rev-vdW-DF2 run on the reaction CNH2* → NH2* + C* on Si/Ti-terminated Ti5Si3(0001) (remark: not checked against measurements; the program warned about an electronic state; an adsorbed atom has sunk below the surface) finished: reaction energy (each species adsorbed separately) = -3.23 eV
optB88-vdW//rev-vdW-DF2 run on H loss from adsorbed cyclo[C(CH3)(SiH)CHCHCHCH] to give adsorbed cyclo[C(CH3)(Si)CHCHCHCH] and adsorbed H on Sc/Si-terminated ScSi(010) (axes ordered c < a < b) (remark: not checked against measurements) finished: reaction energy (each species adsorbed separately) = -0.15 eV
HSE06-D3(BJ)//r²SCAN+rVV10 run on otherwise H-covered Ge(001)-2×1, reaction SiH2CH3* + H* → SiH2* + CH4(g) (elimination from an adsorbed fragment; the group's CH3 leaves with the other site's H) at neighbouring atoms of two dimers in one row (Ge-SiH2CH3 and Ge-H), 2.56 nm² cell (remark: not checked against measurements; a state with two lone dangling bonds may have a lower, spin-polarized form; its electronic state is in doubt; other bonds change too; the path's product lies well above the lowest) finished: reaction energy (to the separated products) = 1.47 eV, desorption energy of the gaseous product = 0.14 eV
r²SCAN+rVV10//rev-vdW-DF2 run on loss of one Cl atom from adsorbed RhCl2 to the Rh(100) surface, leaving RhCl* and Cl* (remark: this method puts whole depositions too far uphill) finished: reaction energy (each species adsorbed separately) = -0.10 eV
optB88-vdW//rev-vdW-DF2 run on the reaction AlHF* → AlH* + F* on Al-terminated Ni2Al3(10-11) (remark: this method puts whole depositions too far uphill) finished: reaction energy (each species adsorbed separately) = -0.23 eV
RPBE//rev-vdW-DF2 run on dissociation of adsorbed CH3CH into adsorbed CH3C and H on the Al/Ru-terminated RuAl(110) surface (remark: not checked against measurements) finished: reaction energy (each species adsorbed separately) = -0.88 eV
rev-vdW-DF2 run on bond-breaking step CH3CH2I* → CH2CH2I* + H* on iodine-precovered molybdenum (110), 5.3 I nm⁻², A = 1.12 nm² (remark: not checked against measurements; the layer rearranges into a higher form than its reference, and a lower one may exist) finished: reaction energy (each species adsorbed separately) = 0.42 eV
optB88-vdW//rev-vdW-DF2 run on the reaction MoH2(Cp)* → MoH2* + (Cp)* on Mo/Si-terminated tetragonal MoSi2(110) (remark: this method puts whole depositions too far uphill) finished: reaction energy (each species adsorbed separately) = 1.30 eV
optB88-vdW//rev-vdW-DF2 run on step HI* + Cl* → HCl* + I* on Ir(111) with a preadsorbed Cl coverage of 7.8 nm⁻², A = 1.03 nm² (remark: not checked against measurements; the layer rearranges into a higher form than its reference, and a lower one may exist; the search may have missed a lower arrangement of the layer) finished: reaction energy (each species adsorbed separately) = -0.74 eV
RPBE//rev-vdW-DF2 run on the reaction ZrCp2Cl* + Al(CH3)3Cl* → Zr(CH3)Cp2Cl* + Al(CH3)2Cl* on Al-terminated D023-ZrAl3(110) (remark: this method puts whole depositions too far uphill) finished: reaction energy (each species adsorbed separately) = -0.03 eV
r²SCAN on r²SCAN+rVV10 geometries run on amorphous phase of SrTiO3, reaction Ti-O + HCl → Ti-Cl + H-O of one molecule with one Ti-O bond, at a single typical bond 2.12 Å long, where the attacked titanium has 5 Ti–O bonds and the leaving oxygen has 2 O–Ti and 2 O–Sr bonds, the reacting one at 97°, 100° and 134° to the others (remark: the same calculation in r2SCAN+rVV10 missed its lab check on reaction energies; a learned potential made the glass; other bonds change too; the search is unsure in glasses with a metal; the molecule falls apart with no barrier) finished: reaction energy (from the free gas and the empty glass, negative if favourable) = 0.10 eV
optB88-vdW//rev-vdW-DF2 run on dissociation of adsorbed N2 into 2 N adatoms on Ru(10-15) with NH preadsorbed at 8.9 nm⁻², A = 1.35 nm² (remark: not checked against measurements; the layer rearranges into a higher form than its reference, and a lower one may exist) finished: reaction energy (each species adsorbed separately) = 0.18 eV
RPBE//rev-vdW-DF2 run on ZrI* → Zr* + I* on the Si-terminated ZrSi2(021) surface (c < a < b setting) (remark: this method puts whole depositions too far uphill) finished: reaction energy (each species adsorbed separately) = 0.68 eV
PBE0-D3(BJ) on r²SCAN+rVV10 geometries run on amorphous silicon oxycarbide with 9% C and no H (modelled as Si42C10O64), reaction Si-C + H2S → Si-SH + H-C of one molecule with one Si-C bond, lowest found in a search over such bonds (remark: the same calculation in r2SCAN+rVV10 missed its lab check on reaction energies; the glass is a bond-switching model) finished: reaction energy (from the free gas and the empty glass, negative if favourable) = -2.04 eV
r²SCAN+rVV10//rev-vdW-DF2 run on reaction SiH3Cl* → SiH2Cl* + H* on Si-terminated CoSi2(111) precovered with 2.7 Me-amd per nm², 1.49 nm² cell, Me-amd: N,N'-dimethylacetamidinate (remark: not checked against measurements; the layer rearranges into a lower form than its reference; the layer has a lower arrangement that the search missed) finished: reaction energy (each species adsorbed separately) = -1.33 eV
rev-vdW-DF2 run on reaction AlCpCl2* → AlCl2* + (Cp)* on Al/Cu-terminated η2-CuAl(001) (axes b < c < a) (remark: this method puts whole depositions too far uphill) finished: reaction energy (each species adsorbed separately) = 0.10 eV